| Formula | Space group | Method | Result |
|---|---|---|---|
| AlPt₄Sn₃Y₂ | P-4m2 | r²SCAN | Pt–Sn nearest-neighbor distance 2.56 angstrom; Pt–Al nearest-neighbor distance 2.60 angstrom; Y–Sn nearest-neighbor distance 3.34 angstrom |
| Au₆YZn₆ | Immm | r²SCAN | dNN(Zn–Zn) 2.60 angstrom; Au–Zn nearest-neighbor distance 2.68 angstrom; Y–Au nearest-neighbor distance 3.00 angstrom |
| Ca3Cu2O4F2 | I4/mmm | r²SCAN+U | Cu–O nearest-neighbor distance 1.91 angstrom; Ca–F nearest-neighbor distance 2.24 angstrom; Ca–O nearest-neighbor distance 2.43 angstrom |
| C₁₅H₁₈O₄S | P-1 | r²SCAN+rVV10 | C–H nearest-neighbor distance 1.08 angstrom; C–O nearest-neighbor distance 1.21 angstrom; dNN(C–C) 1.36 angstrom; O–S nearest-neighbor distance 1.50 angstrom |
| Sc6Rh5Ag | Immm | r²SCAN | Sc–Rh nearest-neighbor distance 2.76 angstrom; Sc–Ag nearest-neighbor distance 2.84 angstrom |
| Sr3Rh4Sn13 | Pm-3n | r²SCAN | Rh–Sn nearest-neighbor distance 2.69 angstrom; dNN(Sn–Sn) 3.03 angstrom; Sr–Sn nearest-neighbor distance 3.45 angstrom |
| Mg2Pd5P2 | P4/mmm | r²SCAN | dNN(P–P) 2.12 angstrom; Pd–P nearest-neighbor distance 2.33 angstrom; Mg–Pd nearest-neighbor distance 2.84 angstrom; dNN(Pd–Pd) 2.84 angstrom |
| C₁₇H₁₂BrClN₂O | P-1 | r²SCAN+rVV10 | C–Br nearest-neighbor distance 1.90 angstrom |
| HLi₂O₂V | P-3m1 | r²SCAN | V–O nearest-neighbor distance 2.02 angstrom; Li–H nearest-neighbor distance 2.03 angstrom |
| NiSc₃Y₃ | C2/m | r²SCAN | Sc–Ni nearest-neighbor distance 2.47 angstrom; Y–Ni nearest-neighbor distance 2.69 angstrom; dNN(Sc–Sc) 3.26 angstrom |
| Co₂Ga₄Zr₃ | C2/m | r²SCAN | Co–Ga nearest-neighbor distance 2.36 angstrom; Zr–Co nearest-neighbor distance 2.72 angstrom; Zr–Ga nearest-neighbor distance 2.86 angstrom |
| Ba₂CoO₆Pa | Fm-3m | r²SCAN+U | Co–O nearest-neighbor distance 1.96 angstrom; Pa–O nearest-neighbor distance 2.16 angstrom; Ba–O nearest-neighbor distance 2.92 angstrom |
| Ag₃Bi₃InSe₈ | R-3m | r²SCAN+rVV10 | In–Se nearest-neighbor distance 2.78 angstrom; Ag–Se nearest-neighbor distance 2.80 angstrom; Bi–Se nearest-neighbor distance 2.92 angstrom |
| C₁₀H₉BrRu | P2₁/m | r²SCAN+rVV10 | C–H nearest-neighbor distance 1.08 angstrom; dNN(C–C) 1.43 angstrom; C–Br nearest-neighbor distance 1.89 angstrom; Ru–C nearest-neighbor distance 2.14 angstrom |
| Sr4IrZn | C2/c | r²SCAN | Sr–Ir nearest-neighbor distance 3.09 angstrom; Sr–Zn nearest-neighbor distance 3.37 angstrom |
| LaPdSb₂ | P4/nmm | r²SCAN+rVV10 | Pd–Sb nearest-neighbor distance 2.68 angstrom; dNN(Sb–Sb) 3.18 angstrom; La–Sb nearest-neighbor distance 3.35 angstrom |